{"compound": "the reaction CH3C* → CH3* + C* on Ru(10-11)", "method": "rev-vdW-DF2", "remark": "not checked against measurements", "energy change of the surface reaction, each species adsorbed on its own [eV]": -0.12}
{"compound": "the reaction Rh(EtCp)(chd)* → Rh(chd)* + (EtCp)* on Rh(111)", "system": "chd: 1,3-cyclohexadiene", "method": "rev-vdW-DF2", "remark": "this method puts whole depositions too far uphill", "energy change of the surface reaction, each species adsorbed on its own [eV]": -2.06}
{"compound": "elementary step C₂H₂* → 2CH* on CoAl(110) (Al/Co-terminated)", "method": "r²SCAN+rVV10//rev-vdW-DF2", "remark": "not checked against measurements; the slab's lower magnetic state isn't used", "energy change of the surface reaction, each species adsorbed on its own [eV]": 0.37}
{"compound": "loss of one Cl atom from adsorbed MoOCl to the Mo(110) surface, leaving MoO* and Cl*", "method": "rev-vdW-DF2", "remark": "this method puts whole depositions too far uphill", "energy change of the surface reaction, each species adsorbed on its own [eV]": 0.16}
{"compound": "amorphous SiO₂ with 4.1 OH/nm²", "system": "reaction O-H* + acetone → O-(acetone·H)*, A = 1.45 nm² per cell", "method": "HSE06-D3(BJ)//r²SCAN+rVV10", "remark": "not checked against measurements; one patch of a glass that a learned potential made; the slab has a lower form", "adsorbed-product state energy with respect to the isolated reactants (with annealing of the surface) [eV]": -0.58}
{"compound": "dissociation of adsorbed HI into adsorbed H and I on Si-terminated TaSi₂(101̄2)", "method": "optB88-vdW//rev-vdW-DF2", "remark": "not checked against measurements; the surface itself rearranges", "energy change of the surface reaction, each species adsorbed on its own [eV]": -1.62}
{"compound": "reaction Ti(CH3)(Cp)* → Ti(CH3)* + (Cp)* on Al-terminated Al3Ti(110)", "method": "r²SCAN+rVV10//rev-vdW-DF2", "remark": "this method puts whole depositions too far uphill", "energy change of the surface reaction, each species adsorbed on its own [eV]": 1.25}
{"compound": "bond-breaking step that turns adsorbed AlCl₂I into adsorbed AlCl₂ plus iodine adatom on Al/Ir-terminated IrAl(110)", "method": "optB88-vdW//rev-vdW-DF2", "remark": "this method puts whole depositions too far uphill", "energy change of the surface reaction, each species adsorbed on its own [eV]": -0.25}
{"compound": "W(CO)₆* → W(CO)₅* + CO* on W(110)", "method": "RPBE//rev-vdW-DF2", "remark": "this method puts whole depositions too far uphill", "energy change of the surface reaction, each species adsorbed on its own [eV]": -3.85}
{"compound": "H-terminated Si(100)-(2×1), one H per dimer atom", "system": "etch step (*Ge)(*Si)(*SiH)SiH + F2(g) → (*Si)(*SiH)SiHF + *GeF (F2 breaking the Si-Ge back bond; Ge in place of one of the site's Si neighbours), surface area of 1.18 nm² per cell", "method": "r²SCAN+rVV10", "remark": "not checked against measurements", "energy of the product relative to the separated reactants [eV]": -6.23}
{"compound": "the reaction SiH2N(C(CH3)(NCH3))(CH3)* → SiHN(C(CH3)(NCH3))(CH3)* + H* on Ni-terminated δ-Ni2Si(100) (axes b < a < c)", "method": "rev-vdW-DF2", "remark": "not checked against measurements", "energy change of the surface reaction, each species adsorbed on its own [eV]": 0.09}
{"compound": "reaction Ir(cyclo[CH2CHCHCHCHCH])(MeCp)* → Ir(MeCp)* + cyclo[CH2CHCHCHCHCH]* on Ir(211)", "method": "RPBE//rev-vdW-DF2", "remark": "this method puts whole depositions too far uphill; a pose with a barely broken bond is lower", "energy change of the surface reaction, each species adsorbed on its own [eV]": -0.98}
{"compound": "loss of one F atom from adsorbed CF₄ to the Cu(111) surface, leaving CF₃* and F*", "method": "optB88-vdW//rev-vdW-DF2", "remark": "not checked against measurements", "energy change of the surface reaction, each species adsorbed on its own [eV]": 0.13}